Computed values

Q: What does TPSSh give for LaNaSeSO8 (space group P3m1) (on the lattice of LaAgSeSO8)?
A: The calculated smallest direct gap is 5.163 eV.

Q: What does MEAM (force field) give for Ni5Pt4 (space group I4/mmm) ((001) in-plane biaxial strain of -0.8%)?
A: The energy relative to the unstrained cell is 1.304 meV/atom and the mean in-plane stress, positive in tension is -2.083 GPa.

Q: What does PBEsol give for cubic scandium fluoride (ε_[110] = -2%, uniaxial)?
A: The static permittivity is 8.1.

Task: estimate the HISS result for Li7In (space group P-1).
Answer: lowest optical phonon at the zone centre (negative if imaginary) 84.55 cm⁻¹

Task: estimate the r2SCAN result for C4NbW2Zr (space group Imma) (ordered Imma structure with 46% unlike-atom pairs).
Answer: energy of formation -0.39 eV per atom

Q: What does r2SCAN give for Mo2NiW3 (space group Amm2) (external pressure of 8 GPa)?
A: The density of states within about 0.2 eV of the Fermi level is 1.117 states/eV per atom.

Q: What does PBEsol give for ordered Cd0.5Zn0.5O (space group I41/amd) (external pressure of 5 GPa)?
A: The volume is 11.2 Å³ per atom.

Task: estimate the EAM (force field) result for W2Mo2Ni (space group P1).
Answer: shear modulus (Hill average) 106.9 GPa, Young's modulus (Hill average) 278.7 GPa, Poisson's ratio (Hill average) 0.303, longitudinal speed of sound in a polycrystal 5.294 km/s, transverse speed of sound in a polycrystal 2.813 km/s and elastic Debye temperature 377.8 K

Task: estimate the HSE06 result for Sr2AuO2I (space group R-3m).
Answer: calculated band gap 3.63 eV

In the lab, unstrained Y2O3 (Ia-3) shows a density of 5.01 g/cm³ (theoretical density).
Q: What does r2SCAN give for Gd2S3-type yttria (space group Pnma) ((001) in-plane biaxial strain of -0.8%)?
A: The lattice constant a is 5.929 Å, the lattice constant b is 3.290 Å, the lattice constant c is 13.03 Å, the density is 5.901 g/cm³, the mean distance to the nearest neighbour is 2.260 Å and the shortest distance from O to its first shell of neighbours is 2.212 Å.

Task: estimate the r2SCAN result for ordered Ta3W0.5Mo0.5 (space group Cmmm).
Answer: density 16.24 g/cm³ and mean distance to the nearest neighbour 2.807 Å

Q: What does AM05 give for FeMn4Ni4Pt (space group P4mm) ((001) in-plane biaxial strain of -0.8%)?
A: The net moment is 1.99 μB per atom.

Q: What does PET-OMat-S (machine-learned potential) give for C5Mo3VW (space group Amm2)?
A: The bulk modulus is 343 GPa.

Q: What does r2SCAN+D3(BJ) give for I4MgV (space group P2/m)?
A: The energy of formation is -1.27 eV per atom.

Q: What does optB88-vdW give for Ag2CoSnS4 (space group I-4) (remark: doubtful: the gap is so narrow that the bands may be crossed or inverted)?
A: The calculated band gap is 0.11 eV.

Task: estimate the HSE06 result for As6BiK3Se12 (space group P-3) (+2% strain along the [1-100] axis, no transverse cell relaxation).
Answer: calculated band gap 2.10 eV

Task: estimate the LDA result for Ag2BePbS4 (space group I-42m) (remark: doubtful: it includes the strain energy of another functional's geometry).
Answer: energy of formation -0.36 eV per atom

Task: estimate the r2SCAN result for CrNi6Pb (space group P4/mmm).
Answer: density of states within about 0.2 eV of the Fermi level 0.951 states/eV per atom, spin polarisation near the Fermi level 46.38 % and largest spin moment on one atom 2.273 μB

Q: What does Stillinger-Weber (force field) give for Cd6S2Se3Te (space group Cm) ((001) in-plane biaxial strain of +0.8%)?
A: The energy relative to the unstrained cell is 1.099 meV/atom and the mean in-plane stress, positive in tension is 0.796 GPa.

Q: What does SevenNet-0 (machine-learned potential) give for Cu2HgSeSnTe3 (space group Cm)?
A: The bulk modulus is 46 GPa.

Task: estimate the PBEsol result for Bi4HfPt4Zr2 (space group Ama2) (remark: doubtful: the gap is so narrow that the bands may be inverted).
Answer: hole mass (harmonic mean over directions) 0.361 m_e

Q: What does HSE06@PBE give for ordered CdS0.5Se0.5 (space group P3m1) (under +3.38% shear between [11-20] and [1-100])?
A: The calculated smallest direct gap is 1.433 eV.

Task: estimate the PBEsol result for CuRu4Ta3 (space group Pmmm) (ε_[001] = +1%, uniaxial).
Answer: volume 14.9 Å³ per atom

Task: estimate the r2SCAN+rVV10 result for carbon dioxide (CO2) (space group Pbcn) (remark: doubtful).
Answer: hole mass (harmonic mean over directions) 3.565 m_e